| Crystal | Space group | Method | Formation energy [eV per atom] |
|---|---|---|---|
| magnesium tin fluoride (MgSnF4) | P-1, triclinic | DFT (r2SCAN) | -3.09 |
| potassium gold iodide (K4Au3I) | R-3m, rhombohedral | DFT (r2SCAN) | -0.63 |
| Ba2MgAu2 intermetallic | Ibam, orthorhombic | DFT (r2SCAN) | -0.64 |
| NbRu4Ga3 intermetallic | Pmmm, orthorhombic | DFT (r2SCAN) | -0.42 |
| scandium antimonide (Sc4Sb3) | I-43d, cubic | DFT (r2SCAN) | -1.02 |
| Zn2Ga3Al2 intermetallic | Immm, orthorhombic | DFT (r2SCAN) | 0.10 |
| Ag3Cl4F | Cc, monoclinic | r2SCAN+rVV10 | -0.72 |
| CoHf6Br15 | Im-3m | r2SCAN+rVV10 | -1.49 |
| gallium tin sulfide (Ga2Sn2S5) | Pna21, orthorhombic | DFT (r2SCAN) | -0.69 |
| sodium lithium zirconium selenide (Na3LiZr3Se8) | R-3m, rhombohedral | DFT (r2SCAN) | -1.50 |
| C24H22Cl2N4O6 | P-1 | r2SCAN+rVV10 | -0.23 |
| barium bismuth phosphide (BaBiP) | Cmcm, orthorhombic | r2SCAN+rVV10 | -0.86 |
| nickel indium arsenide (Ni2InAs) | Pbcm, orthorhombic | DFT (r2SCAN) | -0.26 |
| iron thorium chloride (FeThCl6) | C2/c, monoclinic | r2SCAN+U+rVV10 | -1.94 |
| calcium scandium indium oxide (Ca2ScInO) | P4/mmm, tetragonal | DFT (r2SCAN) | -1.55 |
| Y2CoGe2 | C2/m | DFT (r2SCAN) | -0.77 |